DFT results

Nb2ReS6 (Cm, no. 8) / rVV10 / computed band gap: 0.0 eV
ZnHg3S4 (P-43m, no. 215) / vdW-DF (remark: doubtful: the gap is so narrow that the bands may be crossed or inverted) / computed band gap: 0.0 eV
NiRuAl3 (Cmmm) / HSE12s+SOC / computed band gap: 0.0 eV
Sc3CuPd (P2/m, no. 10) / WC / computed band gap: 0.0 eV
HoFe3Zn2 (P6/mmm) / PBEsol+U / computed band gap: 0.0 eV
Nb2MoRu4Ag (P4/mmm, no. 123) / AM05 / computed band gap: 0.0 eV
ZrGeO4 (P4/nbm, no. 125) / evGW0@r2SCAN / computed band gap: 5.7 eV
SnW2S8 (P-3m1, no. 164) / HSEsol / computed band gap: 0.0 eV